{"formula": "hydroxylated α-Al2O3(0001) surface with 15.3 bridging OH groups per nm²", "case": "band of the twist of CH2 bonded to two C (one mode per cell) at the reacting site after the step O-H* + Si(nPr)Cl3 → O-Si(nPr)Cl2* + HCl, lateral cell size 1.4 nm²", "xc": "r2SCAN+rVV10", "remark": "such values missed their lab check in r2SCAN+rVV10; the product may have lower forms", "harmonic frequency [cm^-1]": 1328, "harmonic frequency with H replaced by D [cm^-1]": 975}